DFT results

At the PBE+D3 level, an O-on-N substitution (O$_\text{N}$) (site 2 of 4) in monoclinic Si$_2$GeN$_4$ (P2$_1$/m, no. 11) (1 out of 16) (remark: doubtful: it includes the strain energy of another functional's geometry) shows a substitution energy E$_{sub}$ of -0.08 eV.
According to PBE, triclinic Ga$_4$TeS$_3$Se$_2$ (P1, no. 1) has a mixing energy relative to Ga$_2$S$_2$Se and Ga$_2$Te$_2$Se in the Cc structure of 23.98 meV atom⁻¹.
At the PBE level, the (11-20) facet of hexagonal HfZrN$_2$ (P-6m2, no. 187) (9.5 Å slab) shows a γ$_{surf}$ of 2.45 J m-2.
According to PET-MAD-S 1.6 (machine-learned potential), orthorhombic Ag$_{12}$AlSiSb$_2$ (Fmm2, no. 42) has a formation energy from the elements of 0.09 eV atom⁻¹.
At the PBE level, the (110) surface of MgTe (F-43m) (4.6 Å film) shows a CBM depth below vacuum of 3.07 eV.
At the LDA level, a Cl-on-Te substitution (Cl$_\text{Te}$) in 1T-ZrTe$_2$ (1 out of 18) (remark: doubtful: it includes the strain energy of another functional's geometry) shows a substitution energy E$_{sub}$ of -1.36 eV.
According to PBEsol, HfTa3WC5 (Imm2) has a volume per atom of 11.0 Å³ per atom.
According to rSCAN, neutral interstitial O (O$_\text{i}$) in B4 MgO (O-rich environment, 48 atoms per supercell) (remark: doubtful: it includes the strain energy of another functional's geometry) has an E$_f$ of 1.36 eV.